{"formula": "WCr3", "sg": "Fm-3m", "xc": "WC+SOC", "DOS near EF (about ±0.2 eV) [states/eV per atom]": 0.668}
{"formula": "TiNb3Mo5", "sg": "Imm2", "xc": "PET-MAD-S 1.6 (machine-learned potential)", "Voigt–Reuss–Hill shear modulus [GPa]": 58.33, "Young's modulus (Voigt–Reuss–Hill average) [GPa]": 155.2, "max. Γ phonon freq. (computed cell) [cm⁻¹]": 246.2, "Nb4Mo5–Ti4Mo5 mixing energy (I4/mmm endmembers as reference) [meV per atom]": -7.843, "Poisson's ratio (Voigt–Reuss–Hill average)": 0.330, "polycrystalline longitudinal sound velocity [km/s]": 5.064}
{"formula": "Ga2SeS", "sg": "R3m", "case": "sheet, 3 layers", "xc": "r2SCAN+D3(BJ)", "remark": "doubtful", "CBM depth below vacuum [eV]": 4.17}
{"formula": "V4AlC2P", "sg": "P-6m2", "case": "(11-20) slab, 7.4 Å film", "xc": "LDA", "WF [eV]": 4.36}
{"formula": "Cu2ZnSiS4", "sg": "Pmn21", "case": "Si-site Sb, 1 in 4", "xc": "r²SCAN", "cell length a [Å]": 7.390, "b [Å]": 6.477, "unit cell dimension c [Å]": 6.193, "mean distance between the dopant and its 4 nearest neighbours [Å]": 2.515, "lattice volume change on a per-atom basis [%]": 3.417}
{"formula": "Sr2PbGe2", "sg": "Cmmm", "case": "(100) surface, 8.1 Å film", "xc": "r2SCAN+rVV10", "WF [eV]": 3.23}
{"formula": "V15Al", "sg": "Pm-3m", "case": "neutral vacancy on the vanadium sublattice (site 1 of 4), 32-atom cell, Al-rich", "xc": "rMS-RPBEl", "remark": "doubtful: it includes the strain energy of another functional's geometry", "ΔEf [eV]": 2.23}
{"formula": "Pt16Au2Ag9", "sg": "C2/m", "case": "far pair", "xc": "PBEsol", "DOS near EF (about ±0.4 eV) [states/eV per atom]": 0.931, "binding energy Eb of the defect pair (negative for attraction) [eV]": -0.016}